Calculated properties

Formula, Symmetry, Case, Theory, Remark, Result
Q³ α-cristobalite SiO₂(101) surface (4.9 SiOH nm⁻²), -, "band of the O-H stretch of weakly hydrogen-bonded OH bonded to Si (the 2nd highest in wavenumber of 3 such; one mode per cell) at the reacting site after the step Hf-O-H* + ZrCl4 → Hf-O-ZrCl3* + HCl (earlier: HfCl4 binds at O-H and loses Cl as HCl, then H2O replaces the grafted group's Cl with OH, releasing HCl (three times)), cell area 1.6 nm²", r2SCAN+rVV10, not checked against measurements; the product may have lower forms, infrared intensity per cell for polarization perpendicular to the surface 160 km/mol
sapphire (Al₂O₃), -, "Al-site La adjacent to Al-site Zr, charge +2, spin 1/2, about C1 symmetry, nucleus: Al with 6 O at 1.78 to 2.03 Å, 1.97 Å from the atom with the most spin", hybrid DFT (HSE06), -, ²⁷Al nuclear quadrupole coupling constant (NQCC) 5.44 MHz; quadrupole asymmetry parameter 0.77; site spin magnetisation (Voronoi-cell integration) -0.007 electrons; s contribution to the site's PAW-sphere spin magnetisation -0.002 electrons; local p-channel spin population (PAW-sphere projection) -0.003 electrons; N_d↑ − N_d↓ in the atom's PAW sphere -0.002 electrons
Al(CH₃)₂Br* → Al(CH₃)₂* + Br* on the Al-terminated D0₂₃ ZrAl₃(110) surface, -, -, RPBE//rev-vdW-DF2, this method puts whole depositions too far uphill, ΔE of reaction with adsorbates at infinite separation -0.12 eV
NiSi, Pnma, "H-O pair (interstitial H and O off-centre on a vacant Ni site), MnP type structure, 96-site supercell, 2.68 Å apart, sharing no host neighbours, H beside 3 Ni and 1 Si, O beside 3 Si", DFT (r2SCAN), -, off-centre shift of oxygen relative to its lattice site 1.15 Å
the gas-phase dissociation Co(C2Me2)(CO)2(NO) → Co(C2Me2)(CO)2 + NO, -, C2Me2: 2-butyne, ωB97M-V//ωB97X-D3(BJ), not checked against measurements; spin-contaminated, BDE(0 K) 0.83 eV
monoclinic HfO₂, P2₁/c, "Hf-site Ca adjacent to O-site N, charge 0, spin 1/2, on the O site with 3 Hf at a mean 2.08 Å, about C1 symmetry, nucleus: Hf with 7 O at 2.07 to 2.24 Å and 1 N at 2.28 Å, 2.28 Å from the atom with the most spin", PBEsol on HSE06 geometries, -, site spin magnetisation (Voronoi-cell integration) -0.008 electrons
amorphous Ga-Zn oxide (Ga:Zn = 2:1), -, "O atom (bonded to 1 Ga and 2 Zn at 1.83 to 1.96 Å), defect-free, quenched sample 7", DFT (r2SCAN), such values missed their lab check; a learned potential made the glass, ¹⁷O quadrupolar coupling constant C_Q 5.30 MHz; η (EFG) 0.31
"aqueous conversion of [TiO(C2H3O2)2(OH)2]²⁻ (distorted octahedral, singlet, ligand bound by 3 carboxyl O) to [TiO(C2H3O2)2(OH)2]²⁻ (square pyramidal, singlet, ligand bound by 2 carboxyl O)", -, "ligand, in any protonation state: acetate", LC-ωPBE-D3(BJ)/SMD//B3LYP-D4 with no outer waters, not checked against measurements, ΔG° at 25 °C 1.1 kJ/mol
hydrogen interstitial close to the amorphous HfO₂/amorphous SiO₂ interface, -, "3.4 Å deep in the amorphous SiO₂ measured from interface #1, number of bonds: 1 to O for charge +1 e, 1 to Si for charge -1 e", HISS, one site in one model; the same calculation in HSE06 missed its lab check, thermodynamic transition level ε(+1/-1) relative to the valence band maximum of amorphous HfO₂ 4.27 eV
ZnF₂(110) with one added ZnF₂ unit, -, "reaction Zn* + F* + HBr(g) → ZnBr* + HF(g) at the added Zn atom (originally bonded to 5 F), 1.65 nm² surface cell", r2SCAN+rVV10, not checked against measurements, ΔE of ligand uptake -0.56 eV
the aqueous oxidation of the Si-H bond of SiH2(CH3)-H (a cluster model of hydrogen-rich SiC or SiCO) by H2O2, -, "3 further explicit waters, etchant at 1 mol/L, one-step oxidation", LC-ωPBE-D3(BJ)/SMD//B3LYP-D4, this method missed its lab check, Gibbs free energy of activation ΔG‡ at 25 °C for the greatest climb from the reactants or any previously reached minimum 162.2 kJ/mol; decadic logarithm of the Eyring–Polanyi rate per bond in s⁻¹ at 25 °C with etchant at 1 mol dm⁻³ -15.6
bare Mo(110) slab, -, "Ru atom (bonded to 5 O, and to 2 Mo of the surface) of intact adsorbed Ru(acac)3, surface coverage 0.65 nm⁻²", PBEsol ΔSCF on r2SCAN+rVV10 geometries, "not checked against measurements; partly dissociated, with a bond stretched by over 18%; at best metastable, as a reacted form is lower; less sure for a transition metal in a compound", "core-level Ru 3d5/2 binding-energy shift (relative to Ru bonded to 10 C in gaseous RuCp2, after adding the adsorbate-free surface's work function) -0.75 eV"
interstitial O near the interface of Al2O3 on As-terminated In0.5Ga0.5As(001), -, "8.6 Å into the In0.5Ga0.5As from interface 1, the upper As-terminated (001) face of In0.5Ga0.5As against Al2O3, bonded to 1 As + 1 Ga at charge 0, bonded to 2 Ga + 2 In at charge -2, Fermi level at the VBM of In0.5Ga0.5As, against O2 molecules", hybrid DFT (HSE06), one site in one model; not checked against measurements, "ΔE_f, charge state 0 -1.09 eV"
uncovered TiN(100), -, "band of the Mo-O stretch of O bonded to Mo and Ti (mixed with the Ti-O stretch of O bonded to Mo and Ti; the lower in wavenumber of 2 such; one mode per cell) at the reacting site after the step MoO2Cl2 → MoO2Cl* + Cl*, cell area 1.2 nm²", rev-vdW-DF2, not checked against measurements; the product may have lower forms, infrared intensity per cell for polarization perpendicular to the surface 9.7 km/mol
Ga₂O₃ in the amorphous state, -, "O atom (bonded to 3 Ga; 2.66 Å from the defect) at interstitial H (charge -1; as H on metal; nearest metals Ga at 1.5 Å, Ga at 2.6 Å, Ga at 2.6 Å, Ga at 2.7 Å and Ga at 3.4 Å)", HSE06 on r2SCAN geometries, such values missed their lab check; a learned potential made the glass; usually not the lowest form at this charge, ¹⁷O quadrupolar coupling constant C_Q 5.52 MHz
V₂AlC, P6₃/mmc, "vacancy-assisted Mo migration, on the Al sublattice, in a pair with one Al vacancy", DFT (r2SCAN), this method missed its lab check; diffusion in real samples may be far faster, equilibrium-vacancy diffusion activation energy with μ_Al set to bulk Al 4.34 eV
PH3 adsorbed on Rh(100), -, -, detailed balance with unit sticking on RPBE//rev-vdW-DF2, the same calculation in rev-vdW-DF2 missed its lab check on binding energies, log10 k_des(200 °C) in s⁻¹ 3.6; log10 k_des(300 °C) in s⁻¹ 5.5; log10 k_des(400 °C) in s⁻¹ 6.9
bare Ta(110), -, "N atom (in H3NSi3; bonded to 3 Si, and to 2 Ta of the surface) of reacted trisilylamine (split into H3NSi3 (on Ta) and 6 × H (on Ta)), coverage 0.81 per nm²", PBEsol ΔSCF on r2SCAN+rVV10 geometries, not checked against measurements; other products may be lower, E_B(N 1s) + Φ(adsorbate-free surface) − E_B(N 1s of N bonded to 3 Si in gas-phase SiH₃(NSi₂H₆)) -1.06 eV
vacancy of Mo beside O on Se's site in free-standing monolayer 2H-MoSe2, -, -, r2SCAN+rVV10+SOC, such values missed their lab check, (1+/0) charge transition level above the VBM -0.11 eV; (1+/0) charge transition level below the CBM 1.57 eV; vacuum-aligned ε(+1/0) -5.59 eV; (0/1−) charge transition level above the VBM 0.75 eV; (0/1−) charge transition level below the CBM 0.71 eV; vacuum-aligned ε(0/-1) -4.73 eV
aqueous cleavage of the Ge-O bond in Ge(GeH₃)(OH)₂-OGeH₃ (cluster model of germanium's native oxide) by H₃PO₄, -, "3 additional explicit water molecules, 1 M etchant, associative mechanism", r2SCAN-D4/SMD//B3LYP-D4, this method missed its lab check; the change with temperature is unreliable, decadic logarithm of the Eyring–Polanyi rate per bond in s⁻¹ at 80 °C with etchant at 1 mol dm⁻³ 5.1; decadic logarithm of the Eyring–Polanyi rate per bond in s⁻¹ at 160 °C with etchant at 1 mol dm⁻³ 4.4
gaseous NbF4(OiPr), -, name: tetrafluoro(isopropoxo)niobium, binary-encounter-Bethe (BEB) theory on G0W0 levels//ωB97X-D3(BJ), not checked against measurements, ⟨σ_ion v⟩ for Maxwellian electrons at kT_e = 2 eV 9.8e-17 m³/s; ⟨σ_ion v⟩ for Maxwellian electrons at kT_e = 3 eV 1.3e-15 m³/s; ⟨σ_ion v⟩ for Maxwellian electrons at kT_e = 5 eV 1.3e-14 m³/s; ⟨σ_ion v⟩ for Maxwellian electrons at kT_e = 10 eV 9e-14 m³/s
(100) silicon with a 2×1 dimer reconstruction and every dimer atom singly F-terminated, -, "etch step (*Si)2(*SiF)SnF + F2(g) → (*Si)(*SiF)SnF2 + *SiF (F2 breaking the Sn-Si back bond; Sn in place of the reacting Si atom), 1.18 nm² surface cell", r2SCAN+rVV10, not checked against measurements, product energy minus the sum of the isolated reactant energies -6.51 eV
wurtzite AlN with silicon substituted on 6.25% of cation sites and a compensating cation-vacancy concentration of 2.08% of cation sites, -, "(0001)-oriented film at +2% epitaxial strain, biaxial, one Al₄₄Si₃N₄₈ special quasirandom structure, uniform switching through the hexagonal layered (h-BN-type) phase", DFT (r2SCAN), not checked against measurements, "transition-state energy for polarization switching, relative to the initial polar state 278.4 meV per formula unit; energy of the switched state relative to the initial state, with the dopant sites unchanged -0.3 meV per formula unit; half of the polarisation reversal 2P_s along the c-axis 127.3 μC/cm²"
bare (101̄0) surface of GaN, -, "ordered monolayer of the amine C10H6F17N (R-NH2 → RNH2*, R = 1H,1H,2H,2H-perfluorodecyl), packing density 2.03 molecules/nm², 1 per supercell", BEEF-vdW on rev-vdW-DF2 geometries, "not checked against measurements; protons moved, so the layer isn't quite the equation's product", grafting energy per molecule from the vapour onto the ungrafted surface (favourable when negative) -2.63 eV
"In-Ga-Zn oxide (amorphous, 1:4:1 metal atomic ratio)", -, "O atom (bonded to 2 Ga and 1 Zn; 2.42 Å from the defect) at an O vacancy (charge +2; the missing O was bonded to 2 Ga and 1 Zn; nearest metals Ga at 2.1 Å, Ga at 2.4 Å, Ga at 2.8 Å, Ga at 3.0 Å and Zn at 3.2 Å)", DFT (r2SCAN), "not checked against measurements; a learned potential made the glass; without the cell's charged background, about 0.2 eV higher per unit of positive charge; with the core hole its sign may differ", "initial-state ΔBE(O 1s) vs. the O mean in the defect-free film 0.12 eV; initial-state contribution to the O 1s binding energy shift, referenced to the same atom with no defect present 0.04 eV"
"HfSSe (S-Hf-Se upward) on SnS₂, AbC CaB stacked heterobilayer", -, "atomic planes listed from the bottom, A/B/C for anions, layers strained to share one in-plane unit cell", r2SCAN+rVV10, not checked against measurements, relative stacking energy (AbC AbC taken as zero) 74.10 meV per unit cell; interlayer gap Δz between the interfacial atomic planes 3.679 Å; electrostatic potential of the top vacuum region relative to the bottom one -113.6 mV
(1̄11) face of bare monoclinic ZrO₂, -, "ordered monolayer of the thiol C6HF5S (R-SH → RS* + H*, R = pentafluorophenyl, H* on a surface anion), packing density 3.38 molecules/nm², 3 per supercell", r2SCAN+rVV10 on rev-vdW-DF2 geometries, not checked against measurements, grafting energy per molecule from the vapour onto the ungrafted surface (favourable when negative) -1.86 eV
"β-Si3N4(0001) with 6.0 NH2 and 6.0 NH per nm², then modified (NH2 replaced by Br: 0.7 per nm²)", -, "recoil ejection of SiBr from the surface, centre-of-mass kick of 64.16 eV on SiBr along the outward normal, anchored by 3 Si-N bonds, Si 2.30 Å under the highest atom, 1.50 nm² cell, 0 K, one trajectory, fragment defined as the kicked atoms plus attached ligands, excluding any that came off", r2SCAN molecular dynamics, -, rise of the departing fragment at a time of 36.67 fs 3.57 Å; rise of the departing fragment at a time of 41.91 fs 4.04 Å; rise of the departing fragment at a time of 87.02 fs 4.52 Å; rise of the departing fragment at a time of 105.52 fs 5.00 Å
"SiH₂I₂* scission to SiH₂I* + I* on Si-terminated RhSi (011) (MnP structure type, axis convention b < a < c) precovered by 8.8 Cl nm⁻²", -, surface cell area 1.58 nm², RPBE//rev-vdW-DF2, "a lower path may have been missed; the reactant is unbound in this method, so this means little", forward activation barrier from the adsorbed reactant 0.93 eV
"In-Ga-Zn oxide (amorphous, 3:1:1 metal atomic ratio)", -, "O atom (bonded to 3 In and 1 Zn; 3.51 Å from the defect) at interstitial H (charge -1; as H on metal; nearest metals Ga at 1.8 Å, In at 1.9 Å, Zn at 3.0 Å, In at 3.4 Å and In at 3.4 Å)", DFT (r2SCAN), "not checked against measurements; a learned potential made the glass; usually not the lowest form at this charge; without the cell's charged background, about 0.2 eV higher per unit of positive charge; with the core hole its sign may differ", "initial-state ΔBE(O 1s) vs. the O mean in the defect-free film 0.61 eV; initial-state contribution to the O 1s binding energy shift, referenced to the same atom with no defect present 0.04 eV"
the gas-phase protolysis ScBr3 + HN(CH3)2 → Sc(N(CH3)2)Br2 + HBr, -, -, ωB97X-D3(BJ), -, "internuclear separation of the reacting Sc–Br bond in the first reactant 2.41 Å; MBO of the reacting Sc–Br bond in reactant 1 1.12; Sc Hirshfeld charge (first reactant) 0.59 e; H–N bond length (reacting bond, second reactant) 1.01 Å; Mayer bond order of the second reactant's reacting hydrogen–nitrogen bond 0.98"
Al(N(CH3)2)2 adsorbed on Al/Rh-terminated RhAl(110) precovered with 11.9 Al per nm², -, surface cell area 1.01 nm², rev-vdW-DF2, -, adsorbate-induced work function change -1.33 eV; highest harmonic vibrational frequency of the adsorbate 2991 cm⁻¹